First-principles data

Task: estimate the PET-OMAD-S (machine-learned potential) result for MgPb₂SSe₂ in P3̄m1.
Answer: isotropic shear modulus μ (Hill approximation) 30.00 GPa, VRH-averaged elastic modulus E 75.90 GPa, elastic stiffness constant C11 89.11 GPa, elastic stiffness constant C12 30.97 GPa, elastic stiffness constant C13 39.24 GPa and elastic stiffness constant C33 87.71 GPa

Q: What does SevenNet-0+D3(BJ) (machine-learned potential) give for magnesium metagermanate (MgGeO₃) in P2₁/m?
A: The isotropic shear modulus μ (Hill approximation) is 30.51 GPa, the VRH-averaged elastic modulus E is 77.97 GPa and the Voigt-Reuss-Hill Poisson ratio ν_VRH is 0.278.

Q: What does DFT-PBEsol give for InAl₄N₂P₃ in R3m?
A: The isotropic shear modulus μ (Hill approximation) is 44.44 GPa, the VRH-averaged elastic modulus E is 116.5 GPa, the elastic stiffness constant C11 is 162.2 GPa, the elastic stiffness constant C12 is 73.17 GPa, the elastic stiffness constant C13 is 59.42 GPa and the elastic stiffness constant C33 is 221.1 GPa.

Task: estimate the SevenNet-0 (machine-learned potential) result for CuNiSn₄ in P4/mmm.
Answer: isotropic shear modulus μ (Hill approximation) 13.48 GPa, VRH-averaged elastic modulus E 37.73 GPa, elastic stiffness constant C11 82.60 GPa, elastic stiffness constant C12 59.16 GPa, elastic stiffness constant C13 48.98 GPa and elastic stiffness constant C33 85.95 GPa

Task: estimate the MACE-MPA-0 (machine-learned potential) result for Mg₃Pt₂In in P4/mmm.
Answer: isotropic shear modulus μ (Hill approximation) 24.03 GPa, VRH-averaged elastic modulus E 64.45 GPa, elastic stiffness constant C11 94.93 GPa, elastic stiffness constant C12 52.08 GPa, elastic stiffness constant C13 60.04 GPa and elastic stiffness constant C33 75.86 GPa

Q: What does PET-MAD-S 1.6 (machine-learned potential) give for TaNbW₄Mo₂ in P4̄m2?
A: The isotropic shear modulus μ (Hill approximation) is 98.80 GPa, the VRH-averaged elastic modulus E is 254.4 GPa, the elastic stiffness constant C11 is 330.7 GPa, the elastic stiffness constant C12 is 132.9 GPa, the elastic stiffness constant C13 is 134.5 GPa and the elastic stiffness constant C33 is 329.5 GPa.

Q: What does SevenNet-0 (machine-learned potential) give for WRhNi₄ in F4̄3m?
A: The isotropic shear modulus μ (Hill approximation) is 84.26 GPa, the VRH-averaged elastic modulus E is 226.9 GPa, the elastic stiffness constant C11 is 328.0 GPa, the elastic stiffness constant C12 is 205.8 GPa, the elastic stiffness constant C44 is 104.5 GPa and the Voigt-Reuss-Hill Poisson ratio ν_VRH is 0.347.

Task: estimate the DFT-HSE06 result for Ru5Ir in P-62m.
Answer: isotropic shear modulus μ (Hill approximation) 225.6 GPa, VRH-averaged elastic modulus E 563.8 GPa, elastic stiffness constant C11 667.2 GPa, elastic stiffness constant C12 227.1 GPa, elastic stiffness constant C13 209.5 GPa and elastic stiffness constant C33 755.4 GPa

Task: estimate the DFT-PBEsol result for RbSc₂F₇ in Cmmm.
Answer: isotropic shear modulus μ (Hill approximation) 40.55 GPa, VRH-averaged elastic modulus E 104.2 GPa, Voigt-Reuss-Hill Poisson ratio ν_VRH 0.285, polycrystalline P-wave velocity 6.114 km s⁻¹ and isotropic aggregate VS 3.353 km s⁻¹

Task: estimate the SevenNet-0 (machine-learned potential) result for PtAg₂In in I4̄m2 (remark: doubtful: it relaxed to a cell whose proportions differ from the given one's by over 8%).
Answer: isotropic shear modulus μ (Hill approximation) 21.94 GPa, VRH-averaged elastic modulus E 61.95 GPa, elastic stiffness constant C11 138.6 GPa, elastic stiffness constant C12 94.72 GPa, elastic stiffness constant C13 112.8 GPa and elastic stiffness constant C33 140.5 GPa

Task: estimate the PET-MAD-S 1.6+D3(BJ) (machine-learned potential) result for Cs₃AuBr₂ in I4/mmm.
Answer: isotropic shear modulus μ (Hill approximation) 5.95 GPa, VRH-averaged elastic modulus E 15.24 GPa, elastic stiffness constant C11 19.38 GPa, elastic stiffness constant C12 13.37 GPa, elastic stiffness constant C13 1.83 GPa and elastic stiffness constant C33 31.45 GPa

Q: What does MACE-MPA-0 (machine-learned potential) give for Y₂Na₂S₂TeSe in Amm2?
A: The isotropic shear modulus μ (Hill approximation) is 29.49 GPa, the VRH-averaged elastic modulus E is 73.69 GPa, the highest phonon frequency at q = 0 for the cell used in the calculation is 284.6 cm⁻¹, the energy of mixing ΔE_mix (reference states: YNaSSe and YNaSTe, both in space group Cmmm) is 2.490 meV/atom, the Voigt-Reuss-Hill Poisson ratio ν_VRH is 0.249 and the polycrystalline P-wave velocity is 4.683 km s⁻¹.